| crystal | space group | system | theory | calculated energy gap [eV] |
|---|---|---|---|---|
| LaBiO4 | I41/a | on the lattice of LaSbO4 | hybrid DFT (HSE06) | 2.82 |
| BaMgAl2Ga | F222 | - | hybrid DFT (HSE06) | 0.00 |
| Pd2La2O3N | No. 69 | - | r2SCAN+rVV10 | 0.00 |
| ordered PtS1.75Te0.25 | No. 160 | cell parameters taken from Mo4S7Te | optB88-vdW | 0.15 |